Calculated properties

| Formula | Symmetry | Functional | Result |
|---|---|---|---|
| NbOI2 | No. 5 | r2SCAN+rVV10 shifted to the HSE06 gap | calculated E_onset − Eg 0.25 eV; absorption threshold for vertical transitions at α = 10 μm⁻¹ 2.85 eV; α_dir(589 nm) 3.1 per μm; η_max of an ideal 0.5 μm thick solar cell (direct transitions only) 20.4 % |
| Ba2ZnGa2 | C2/m | r2SCAN | imaginary part of the dielectric constant due to interband transitions at 3 eV 14; imaginary part of the dielectric constant due to interband transitions at 5 eV 4.3 |